Calculated properties

hexagonal Tl3Br2I [P-6m2] by DFT (PBEsol) -> formation energy from the elements -0.82 eV atom⁻¹
Sr2HfRuO6 [I4/m] by DFT (PBE) (remark: doubtful: it includes the strain energy of another functional's geometry) -> formation energy from the elements -2.54 eV atom⁻¹
monoclinic Cu2NCl [C2] by revPBE (remark: doubtful: it includes the strain energy of another functional's geometry) -> formation energy from the elements 0.34 eV atom⁻¹
orthorhombic Zn2CdS3 [Cmc2_1] by PET-OMat-S (machine-learned potential) -> formation energy from the elements -0.76 eV atom⁻¹
monoclinic SnSiO4 [P2] by r2SCAN+D3(BJ) (remark: doubtful: it includes the strain energy of another functional's geometry) -> formation energy from the elements -2.26 eV atom⁻¹
γ-GaSe [R3m], sheet, 1 layer by rVV10 -> formation energy from the elements -0.50 eV atom⁻¹
monoclinic In3AlGaP3As2 [Cm] by PET-MAD-S 1.6 (machine-learned potential) -> formation energy from the elements -0.45 eV atom⁻¹
monoclinic Y4TaSbNb2O16 [C2] by DFT (r2SCAN) (remark: doubtful: it includes the strain energy of another functional's geometry) -> formation energy from the elements -3.26 eV atom⁻¹
rhombohedral CdMgSSe [R3m] by revPBE+D3(BJ) (remark: doubtful: it includes the strain energy of another functional's geometry) -> formation energy from the elements -0.95 eV atom⁻¹
monoclinic Al5BO [C2] by DFT (PBEsol) -> formation energy from the elements -0.35 eV atom⁻¹
cubic RuRhGa2 [Fm-3m] by MACE-MPA-0 (machine-learned potential) -> formation energy from the elements -0.54 eV atom⁻¹
trigonal SnHf2TiO8 [P3m1] by MS2 (remark: doubtful: it includes the strain energy of another functional's geometry) -> formation energy from the elements -2.81 eV atom⁻¹
trigonal IrCo2Pt3 [P-3m1] by MACE-MPA-0 (machine-learned potential) -> formation energy from the elements 0.01 eV atom⁻¹
orthorhombic PdSi by DFT (PBE) (remark: doubtful: it includes the strain energy of another functional's geometry) -> formation energy from the elements -0.52 eV atom⁻¹ [measured: formation enthalpy = -54 kJ/mol]
rhombohedral Ga2ScInO6 [R3] by revPBE (remark: doubtful: it includes the strain energy of another functional's geometry) -> formation energy from the elements -1.98 eV atom⁻¹
MoW3S8, sheet by DFT (PBE) -> formation energy from the elements -0.86 eV atom⁻¹